DFT results

Compound	Space group	Case	Theory	Remark	Result
zinc-blende Si$_{0.5}$Ge$_{0.5}$	No. 216	C atom occupying a Si lattice site neighboring H at an interstitial site, an ordered alloy, charge 0, spin 1/2, about C3v symmetry, nucleus: Si with 4 Ge at 2.39 to 2.40 Å, 5.81 Å from the atom with the most spin, mean of 3 alike	DFT-HSE06	-	atomic spin population (Voronoi partitioning) 0.025 electrons; atomic s spin population ρ$_s$ (PAW sphere) 0.003 electrons; atomic p spin population ρ$_p$ (PAW sphere) 0.008 electrons
one N atom replacing one O atom in a-InGaZnO$_4$ cooled at a rate of 270 K ps⁻¹	-	O site coordinated by one Ga (1.88 Å), two In (2.08, 2.36 Å) and one Zn (2.28 Å) in the pristine host, Fermi level at CBM, relative to ½N$_2$ and ½O$_2$	HSE06 (relaxed in HSE06)	a learned potential made the glass; not checked against measurements, and a related check on crystals missed; one site in one model	defect formation energy E^f[X^q] for q = 0 4.68 eV; defect formation energy E^f[X^q] for q = -1 3.51 eV
CH$_2$NH adsorbed on the Ru (0001) facet	-	-	optB88-vdW//rev-vdW-DF2	the same calculation in rev-vdW-DF2 missed its lab check	binding energy to the surface (negative if bound) -1.87 eV; formation energy w.r.t. CH$_4$(g) + NH$_3$(g) + H$_2$(g) 0.48 eV
the aqueous cleavage of the Si-O bond of Si(CH3)3-OSi(OH)3 (a cluster model of a silylated oxide or low-k film) by water	-	3 further explicit waters, in pure water, direct path with no adduct	ωB97M-V/C-PCM//B3LYP-D4	this method missed its lab check; the change with temperature is unreliable	log10 of the Eyring rate constant per bond (s⁻¹) in pure water at 80 °C -11.8; log10 of the Eyring rate constant per bond (s⁻¹) in pure water at 160 °C -8.7
gas-phase reaction CoCp(CO)(PEt3) → CoCp(CO) + PEt3	-	-	a collision-limit estimate on PBE0-D3(BJ)	not checked against measurements	log10 of the upper limit to the high-pressure-limit rate constant (s⁻¹) at 200 °C 5.2; log10 of the upper limit to the high-pressure-limit rate constant (s⁻¹) at 300 °C 8.0; log10 of the upper limit to the high-pressure-limit rate constant (s⁻¹) at 400 °C 9.8
zinc-blende ZnSe	No. 216	Au atom occupying a Zn lattice site	DD-RSH-CAM	a charge may not be stable; this method missed its lab check on levels	emission linewidth at 300 K for electron capture by the 0 charge state 0.27 eV
rock-salt scandium monoarsenide	No. 225	-	r²SCAN + Boltzmann transport with electron-phonon scattering	this method missed its lab check	phonon-limited electrical resistivity at 295 K 18.2 uOhm cm; carrier mean free path of the electrons at 295 K, as the ρλ product over the electron-phonon resistivity 28.8 nm
4H-carborundum	-	Cl atom occupying a C lattice site neighboring H at an interstitial site, 4H polytype, charge +1, C1 symmetry, local vibrational mode: the 2nd highest of 3, a bend or wag of H across its bond to Si	DFT-r2SCAN	-	fraction of the mode's kinetic energy localized on the defect's H atom 0.94; polar angle θ of the displacement relative to c (defect H) 88 deg